tetragonal Co2Au (#139) by PBEsol => magnetic moment 1.15 μB/atom
orthorhombic Bi2MoO6 (#64), at 12 GPa by r2SCAN => calculated band gap 0.00 eV [observed: Bi2MoO6 (Pca21) at ambient pressure: band gap = 2.7 eV (approximate value)]